r2SCAN+rVV10 predicts that the I4_1/amd Mg2NF(001)/C2/m BiS2(10-1) interface has a work of separation per unit area of 0.77 J/m², a shortest interfacial contact distance of 2.33 Å and a potential step due to the interface dipole of -0.71 eV.
r2SCAN+rVV10 gives the C2/m Nb6C5(11-1)/P4_2/nmc HfO2(101) interface (remark: this method failed a lab check: work of separation) a work of separation per unit area of 2.02 J/m².
r2SCAN+rVV10 predicts that the P2_1/m ZrTe3(001)/P-3m1 SnS2(0001) interface (remark: this method failed a lab check: work of separation) has a work of separation per unit area of 0.26 J/m².
r2SCAN+rVV10 predicts that the Im-3m Cr(100)/P4/nmm InBi(001) interface has a work of separation per unit area of 1.66 J/m², a shortest interfacial contact distance of 2.76 Å and a Φ(Cr) − Φ(InBi) of -0.73 eV.